crystal; case; theory; remark; initial-state O 1s binding-energy shift (relative to its element's mean in the defect-free film) [eV]; initial-state O 1s binding-energy shift (relative to the same atom without the defect) [eV]
InGaZnO4 quenched into the amorphous state at 3 K ps⁻¹; "O atom (bonded to 1 In, 1 Ga and 2 Zn; 2.64 Å from the defect) at an O vacancy holding one H (charge -1; as H on metal; the missing O was bonded to 2 Ga and 2 Zn; nearest metals Zn at 1.3 Å, Zn at 1.6 Å, Ga at 2.3 Å, In at 2.8 Å and Ga at 3.2 Å)"; r2SCAN; "not checked against measurements; a learned potential made the glass; it may ionize in a larger cell; metals trap two of the electrons, and in HSE06 such forms are almost never as stable as charge +1; without the cell's charged background, about 0.2 eV higher per unit of positive charge; with the core hole its sign may differ"; 0.05; -0.11